According to DFT (r2SCAN), a Ga atom (bonded to 4 O; 2.93 Å from the defect) at an O vacancy holding one H (charge +1; as H on metal; the missing O was bonded to 3 Ga; nearest metals Ga at 1.7 Å, Ga at 2.0 Å, Ga at 2.0 Å, Ga at 2.9 Å and Ga at 3.1 Å) in amorphous Ga2O3 (remark: not checked against measurements; a learned potential made the glass; without the cell's charged background, about 0.2 eV higher per unit of positive charge; with the core hole its sign may differ) has a Ga 1s binding energy shift without final-state effects, relative to the Ga average in the defect-free film of 1.00 eV and a Ga 1s binding energy shift in the initial-state approximation, relative to the same atom without the defect of 0.34 eV.